DFT results

the gas-phase reaction AlCpI2 → AlCp + I2 | PBE0-D3(BJ) (remark: not checked against measurements) | enthalpy of reaction at 298 K 308.4 kJ mol⁻¹ | reaction entropy at 298 K and 1 bar 127 J/(mol K)
zircon-type ZrSiO4, As_O defect | DD-RSH-CAM (remark: a further charge may be stable; this method missed its lab check) | highest thermodynamically stable charge state 5 e | lowest thermodynamically stable charge state -1 e
reaction InCl2(NiPr2)⁺(g) → InCl(NiPr2)⁺(g) + Cl(g) | ωB97M-V//ωB97X-D3(BJ) (remark: not checked against measurements) | D(0 K) 2.91 eV
cubic GaAs in F-43m, (111) coherent twin boundary, rotation twin, in-plane biaxial strain of −2%, repeat distance 36 Å along the normal | HSE06 on r2SCAN geometries (remark: not checked against measurements; a shift away from the gap comes only from the repetition) | calculated decrease in band gap 0.006 eV | valence band edge shift with respect to the perfect crystal 0.012 eV | ΔE_c relative to the perfect crystal (positive = higher in energy) 0.006 eV
amorphous oxide with a metal composition of In:Ga:Zn = 2:1:2, O atom (bonded to 1 Ga and 3 Zn at 1.85 to 2.08 Å), quenched structure 3, no defects | LAK on r2SCAN geometries (remark: such values missed their lab check; a learned potential made the glass) | C_Q(¹⁷O) -2.69 MHz
Pt substituting for one Al atom at a depth of 4.2 Å in Al/Ru-terminated RuAl(110) | r2SCAN+rVV10 on rescaled rev-vdW-DF2 geometries (remark: the same calculation in rev-vdW-DF2 missed its lab check on pure metals; the slab may have a lower magnetic state) | Pt-for-Al substitution energy vs. solid platinum and aluminum 1.90 eV
β-Si3N4 in P63/m, B on Si's site, charge -1, Cs symmetry | HSE06 at r2SCAN's lattice | average distance between the defect B atom and 4 neighboring N atoms 1.617 angstrom
hydroxylated monoclinic HfO2 (-111) facet with 2.3 terminal OH and 2.3 μ-OH groups per nm², Ru atom (in C5H5Ru; bonded to 5 C, and to 3 O and Hf of the surface) of the adsorbed product of the step O-H* + RuCp2 → O-Ru(C5H5)* + CpH, θ = 0.76 nm⁻² | r2SCAN ΔSCF on r2SCAN+rVV10 geometries (remark: not checked against measurements; the product may have lower forms; less sure for a transition metal in a compound) | core-level Ru 3d5/2 binding-energy shift (relative to Ru bonded to 10 C in gaseous RuCp2) 0.18 eV | initial-state part of the Ru 3d5/2 shift (relative to Ru bonded to 10 C in gaseous RuCp2) 1.23 eV | final-state (screening) part of the Ru 3d5/2 shift (relative to Ru bonded to 10 C in gaseous RuCp2) -1.05 eV
monoclinic ZrO2, Re_Zr defect, spin-polarized, total moment 0 μB at charge state -3 and 1 μB at charge state -4, not the lowest-energy structure but a metastable one at charge state -3 | DFT-HSE06 (remark: one charge is never the lowest (negative U); a lower electronic state was found; such values missed their lab check) | structural relaxation energy of the q = -3 state from the atomic positions of the q = -4 state 0.96 eV | Huang–Rhys factor in charge state -3, starting from the geometry of charge state -4 25 | effective phonon energy ħΩ in charge state -3, along the -3/-4 configuration coordinate 31 meV | structural relaxation energy of the q = -4 state from the atomic positions of the q = -3 state 0.98 eV | Huang–Rhys factor in charge state -4, starting from the geometry of charge state -3 25 | effective phonon energy ħΩ in charge state -4, along the -3/-4 configuration coordinate 32 meV
gaseous HSO2⁻, singlet, anion of: hydridodioxosulfur | ωB97X-D3(BJ) | Hirshfeld charge of the sulfur atom 0.07 e | Hirshfeld charge q(O) per atom -0.51 e | Hirshfeld charge of the hydrogen atom -0.05 e
wurtzite AlN in P63mc, vacancy-mediated Mg diffusion on the Al sublattice, path: the lowest for long-range travel within one plane, charge -4 | DFT-PBEsol (remark: the pair may not be bound; a rival form or path lies close; not checked against measurements) | ΔP_min, lowest principal value of the transition-state elastic dipole tensor less the orientational average of the ground-state one (P > 0 for expansion) -11.5 eV | middle principal value of the elastic dipole difference between the transition state and the orientational average of the ground state, positive for expansion -0.4 eV | max. principal value of the migration dipole tensor, transition state minus orientational average of the ground state (> 0 for expansion) 3.8 eV
Si-I, (In_Si + V_Si) complex, charge -2, spin 1/2, about C2h symmetry, nucleus: Si with 4 Si at 2.35 to 2.37 Å, 2.35 Å from the atom with the most spin, mean of 4 alike | r2SCAN on HSE06 geometries | ∫(ρ↑ − ρ↓) dV over the atom's Voronoi cell 0.017 electrons
amorphous InGaZnO4 (cooled at 270 K/ps), O atom (bonded to 3 In and 1 Zn at 1.98 to 2.33 Å), defect-free, quenched sample 1 | HSE06 on r2SCAN geometries (remark: such values missed their lab check; a learned potential made the glass) | C_Q(¹⁷O) 3.90 MHz
cubic CoAl in Pm-3m, isolated [111] wire in vacuum, 0.42 nm in diameter,, 6 atoms per unit cell, composition Al3Co3 | RPBE on rescaled PBEsol geometries | maximum magnetic moment per atomic site 1.13 Bohr magnetons | algebraically smallest magnetic moment on any atom (largest moment defined as positive) -0.05 Bohr magnetons | net total of the atom-resolved magnetic moments (6-atom cell) 3.24 Bohr magnetons
non-polar Pbcn-phase HfO2:Si (3.12% cation-site substitution) with uncompensated vacancies on 3.12% of the O sites, σ = 0, single SQS configuration, Hf31SiO62 | r2SCAN+rVV10 (remark: not checked against measurements) | smallest of the three pseudocubic lattice parameters 4.903 angstrom | intermediate pseudocubic lattice parameter 5.169 angstrom | length of the longest pseudocubic cell edge 5.688 angstrom
single Ga adatom on suspended graphene with a 555-777 divacancy (3 pentagons, 3 heptagons), at its final position after adsorption | r2SCAN+rVV10 | q_Bader(Ga) 0.58 e | local magnetic moment on the Ga atom from Hirshfeld partitioning 0.00 Bohr magnetons | N↑ − N↓ 0 Bohr magnetons | r_min(Ga–C) 2.37 angstrom